formula; space group; theory; V/N [Å³/atom]
BiCa₄I₅; I4/mmm, tetragonal; PET-OMAD-S+D3(BJ) (machine-learned potential); 38